Simulation summary

| Formula | Space group | Case | Functional | Result |
|---|---|---|---|---|
| In3GaSe4 | I-42m | +1.5% uniaxial strain along [001], other dimensions held | DFT (PBEsol) | E(ε) − E(0) 1.348 meV atom⁻¹; uniaxial stress (+ tensile, − compressive) 1.173 GPa |
| Sr₃CrN₃ | P6₃/m, #176 | under 5 GPa pressure | DFT-LDA | cell volume per atom 17.2 Å^3/atom |
| Pt | - | - | PBE+SOC | density of states N(E) averaged over approximately E_F ± 0.2 eV 1.590 states/eV per atom; ⟨v_F⟩ 4.027 10⁵ m/s |
| FeTaSe₄ | P-6m2, #187 | spin polarization neglected | vdW-DF-cx | density of states N(E) averaged over approximately E_F ± 0.4 eV 0.852 states/eV per atom |